HSE06 run on RbCuHfTe3 (rubidium copper hafnium telluride) (space group P2_1/m) finished: net magnetic moment = 0.0 μB/atom
r²SCAN run on Re3Ni4 intermetallic (space group I4/mmm) finished: net magnetic moment = 0.0 μB/atom
r2SCAN+rVV10 run on Ag2 I4 Te1 (space group I4/m) finished: net magnetic moment = 0.0 μB/atom
r²SCAN run on Pr2WC2 (praseodymium tungsten carbide) (space group P4_2/mnm) (remark: 4f moments left out) finished: net magnetic moment = 0.0 μB/atom
r2SCAN+U run on Ga2VO4 (gallium vanadium oxide) (space group P4_122) finished: net magnetic moment = 0.0 μB/atom
r²SCAN run on Sc2InS (scandium indium sulfide) (space group P6_3/mmc) finished: net magnetic moment = 0.0 μB/atom
r2SCAN+rVV10 run on SrCu2Sb2 (strontium copper antimonide) (space group P4/nmm) finished: net magnetic moment = 0.0 μB/atom
r²SCAN run on Ca2Al3 intermetallic (space group R-3m) finished: net magnetic moment = 0.0 μB/atom
r²SCAN run on Ti2Rh3 intermetallic (space group I4/mmm) finished: net magnetic moment = 0.0 μB/atom
HSE06 run on HfTi3Sn4O12 (hafnium titanium tin oxide) (space group I4mm) finished: net magnetic moment = 0.0 μB/atom
r²SCAN run on CaCu4As2 (calcium copper arsenide) (space group R-3m) finished: net magnetic moment = 0.0 μB/atom
rev-vdW-DF2 run on Bi4AsSe7 (space group P-3m1) finished: net magnetic moment = 0.0 μB/atom
r²SCAN run on cubic calcium hexafluorozirconate finished: net magnetic moment = 0.0 μB/atom
r2SCAN+D4 run on Ge4 Se9 (space group Pca2_1) finished: net magnetic moment = 0.0 μB/atom
r²SCAN run on Sb8 Te9 (space group R-3m) finished: net magnetic moment = 0.0 μB/atom
r2SCAN+rVV10 run on V3Mn4Al intermetallic (space group Im-3m) finished: net magnetic moment = 0.5 μB/atom